Simulation summary

[PBEsol ΔSCF on r2SCAN+rVV10 geometries] (0001) face of ruthenium with 25% of its hcp hollows filled by oxygen in a 2×2 superstructure, surface Ru atom (bonded to O and 9 Ru, and to O of the adsorbate; 1.1 Å below the adsorbate-free surface's top heavy atom; one of 6 alike) beside intact adsorbed RuO4, surface concentration Γ = 0.99 nm⁻² (remark: its lab check passed, but had no case like this; partly dissociated, with a bond stretched by over 18%; at best metastable, as a reacted form is lower): Ru 3d5/2 binding energy (referenced to the Fermi level, calibrated to one measured line) = 280.24 eV, binding energy offset of the ruthenium 3d5/2 photoemission peak from the substrate's own peak = 0.24 eV
[RPBE ΔSCF on r2SCAN+rVV10 geometries] bare RuAl (110) substrate, surface Ru atom (bonded to 6 Al and 4 Ru, and to Al of the adsorbate; level with the adsorbate-free surface's top heavy atom) beside reacted AlMe2Cl (split into C2H6Al (on Ru) and Cl (on Al and Ru)), surface concentration Γ = 1.00 nm⁻² (remark: its lab check passed, but had no case like this; its calibration, in a metal, may not carry over; other products may be lower): Ru 3d5/2 binding energy (referenced to the Fermi level, calibrated to one measured line) = 278.67 eV